DFT results

| Compound | Symmetry | Method | Remark | Result |
|---|---|---|---|---|
| SrGa2NpBr8 | P2/m | r²SCAN+rVV10 shifted to the HSE06 gap | - | theoretical onset energy in excess of the band gap E_g 0.03 eV; optical absorption edge at 10 μm⁻¹ (direct transitions only) 1.66 eV; linear absorption coefficient (direct transitions, 589 nm) 8.5 per μm; ideal solar conversion efficiency of a 0.5 micron thick PV cell without phonon-assisted absorption 29.2 % |
| monoclinic ZrCu2SeS2 | C2/m | r²SCAN shifted to the HSE06 gap | - | theoretical onset energy in excess of the band gap E_g 0.52 eV; optical absorption edge at 10 μm⁻¹ (direct transitions only) 2.21 eV; linear absorption coefficient (direct transitions, 589 nm) 8.3 per μm; ideal solar conversion efficiency of a 0.5 micron thick PV cell without phonon-assisted absorption 20.1 % |
| monoclinic ScBiS3 | P2_1/m | r²SCAN shifted to the HSE06 gap + SOC | - | theoretical onset energy in excess of the band gap E_g 0.32 eV; optical absorption edge at 10 μm⁻¹ (direct transitions only) 2.61 eV; linear absorption coefficient (direct transitions, 589 nm) 8.9 per μm; ideal solar conversion efficiency of a 0.5 micron thick PV cell without phonon-assisted absorption 20.6 % |
| orthorhombic CuLa2SbS5 | Cmc2_1 | r²SCAN shifted to the HSE06 gap | - | theoretical onset energy in excess of the band gap E_g 0.15 eV; optical absorption edge at 10 μm⁻¹ (direct transitions only) 1.81 eV; linear absorption coefficient (direct transitions, 589 nm) 16 per μm; ideal solar conversion efficiency of a 0.5 micron thick PV cell without phonon-assisted absorption 27.8 % |
| triclinic C14H15N3 | P-1 | r²SCAN+rVV10 shifted to the HSE06 gap | - | theoretical onset energy in excess of the band gap E_g 0.06 eV; optical absorption edge at 10 μm⁻¹ (direct transitions only) 2.06 eV; ideal solar conversion efficiency of a 0.5 micron thick PV cell without phonon-assisted absorption 16.0 % |
| NiZr2S4 | Cm | r²SCAN shifted to the HSE06 gap | - | theoretical onset energy in excess of the band gap E_g 0.21 eV; optical absorption edge at 10 μm⁻¹ (direct transitions only) 1.59 eV; linear absorption coefficient (direct transitions, 589 nm) 43 per μm; ideal solar conversion efficiency of a 0.5 micron thick PV cell without phonon-assisted absorption 21.9 % |
| Rb2UTe3 | C2/m | r²SCAN+rVV10 shifted to the HSE06 gap | - | theoretical onset energy in excess of the band gap E_g 0.04 eV; optical absorption edge at 10 μm⁻¹ (direct transitions only) 2.79 eV; linear absorption coefficient (direct transitions, 589 nm) 6.7 per μm; ideal solar conversion efficiency of a 0.5 micron thick PV cell without phonon-assisted absorption 18.2 % |
| monoclinic TmTbNa2Se4 | P2/m | r²SCAN+rVV10 shifted to the HSE06 gap | 4f levels left out | theoretical onset energy in excess of the band gap E_g 0.95 eV; optical absorption edge at 10 μm⁻¹ (direct transitions only) 3.66 eV; linear absorption coefficient (direct transitions, 589 nm) 0.00 per μm; ideal solar conversion efficiency of a 0.5 micron thick PV cell without phonon-assisted absorption 1.3 % |